Calculated properties

Q: What does MVS give for cubic Ba2BiO6Ta (pressure: 2.5 GPa)?
A: The directionally averaged hole effective mass (harmonic mean) is 0.350 mₑ.

Task: estimate the r2SCAN meta-GGA result for C4H7I2NTe2 (Cc).
Answer: directionally averaged hole effective mass (harmonic mean) 2.993 mₑ